Computed values

| formula | space group | system | method | surface energy per unit area [J m-2] |
|---|---|---|---|---|
| CdGePAs(010) surface | Cc, monoclinic | 8.2 Å thin film | HSE06 | 0.61 |